{"compound": "V6Mn2Al", "space_group": "C2/m", "method": "DFT-r2SCAN", "modulus of the aluminum nuclear quadrupole coupling e²Qq/h [MHz]": 4.25, "max. NQR freq. (Al) [MHz]": 1.16}
{"compound": "Cs2MnBr2Cl4", "space_group": "I4/mmm", "method": "r2SCAN+U+rVV10", "modulus of the manganese nuclear quadrupole coupling e²Qq/h [MHz]": 6.87, "max. NQR freq. (Mn) [MHz]": 2.06, "Vzz(Br) [×10²¹ V/m²]": 44.4, "(Vxx − Vyy)/Vzz at the Br site": 0.00, "modulus of the bromine nuclear quadrupole coupling e²Qq/h [MHz]": 331, "max. NQR freq. (Br) [MHz]": 166}
{"compound": "triclinic NaTiSi2O6", "method": "r2SCAN+U", "modulus of the titanium nuclear quadrupole coupling e²Qq/h [MHz]": 40.6, "max. NQR freq. (Ti) [MHz]": 8.64}
{"compound": "Fr3BAsP", "space_group": "Cc", "method": "r2SCAN+rVV10", "modulus of the arsenic nuclear quadrupole coupling e²Qq/h [MHz]": 15.1, "max. NQR freq. (As) [MHz]": 8.39, "Vzz(P) [×10²¹ V/m²]": -2.85, "(Vxx − Vyy)/Vzz at the P site": 0.21}
{"compound": "Ca2Ag3In2", "space_group": "C2/m", "method": "DFT-r2SCAN", "modulus of the indium nuclear quadrupole coupling e²Qq/h [MHz]": 127, "max. NQR freq. (In) [MHz]": 20.8}
{"compound": "Y5AlS4", "space_group": "I4/m", "method": "DFT-r2SCAN", "modulus of the sulfur nuclear quadrupole coupling e²Qq/h [MHz]": 1.32, "max. NQR freq. (S) [MHz]": 0.731}
{"compound": "Zr3ZnIn", "space_group": "P2_1/m", "method": "DFT-r2SCAN", "modulus of the indium nuclear quadrupole coupling e²Qq/h [MHz]": 159, "max. NQR freq. (In) [MHz]": 26.2}
{"compound": "Hf4Ir7Ga6", "space_group": "Im-3m", "method": "DFT-r2SCAN", "modulus of the gallium nuclear quadrupole coupling e²Qq/h [MHz]": 13.5, "max. NQR freq. (Ga) [MHz]": 6.76}